Computed values

formula & system & method & remark & result \\
\hline
a 3-atom Ir cluster on Si(100)-(2×1), with one Cl on each dimer atom & lowest form found, including any reaction with the surface & DFT (PBEsol) & the same calculation in r2SCAN+rVV10 missed its lab check; may include a change of the surface itself; an atom lies within the surface; it reacts with the surface, and a lower structure may well be missing & ΔE per atom relative to bulk metal 1.12 eV; per-atom atomisation energy of the adsorbed cluster into gas-phase atoms, leaving the clean slab 7.26 eV \\
4-atom Mg cluster on bare Ti-terminated TiN(111) & lowest-energy geometry found, no chemical reaction with the support & RPBE & the same calculation in r2SCAN+rVV10 missed its lab check; the slab's magnetism may be an artefact & ΔE per atom relative to bulk metal -0.40 eV; per-atom atomisation energy of the adsorbed cluster into gas-phase atoms, leaving the clean slab 1.73 eV; ΔE of fission into supported clusters of size 2 and 2 0.30 eV \\
Rh_3 adsorbed on TMS-functionalized α-cristobalite SiO$_{2}$(101) (2.4 O-TMS and 2.4 OH groups per nm²) & lowest-energy geometry found, no chemical reaction with the support & rev-vdW-DF2 & the same calculation in r2SCAN+rVV10 missed its lab check; may include a change of the surface itself; an atom lies within the surface; rests on an intact structure that is metastable against reacting with the surface; the flat form isn't level & ΔE per atom relative to bulk metal 3.23 eV; per-atom atomisation energy of the adsorbed cluster into gas-phase atoms, leaving the clean slab 2.89 eV \\